compound, space group, case, method, result
TaZrHfS₆, -, nanosheet, r2SCAN, density of states within about 0.2 eV of the Fermi level 0.320 states/eV per atom
RuCoNiSi6, I4mm, at 4.5 GPa, PBEsol, density of states within about 0.2 eV of the Fermi level 0.348 states/eV per atom
niobium(IV) selenide, -, "nanosheet, uniaxial strain of +2% parallel to the shortest primitive vector", PBE, "density of states within about 0.2 eV of the Fermi level 0.693 states/eV per atom; energy relative to the unstrained cell 2.428 meV/atom; uniaxial stress, positive in tension 1.220 N/m"
chromium(III) arsenate, I-4, -, optB86b-vdW+U, density of states within about 0.2 eV of the Fermi level 0.615 states/eV per atom; spin polarisation near the Fermi level 100 %; largest spin moment on one atom 3.029 μB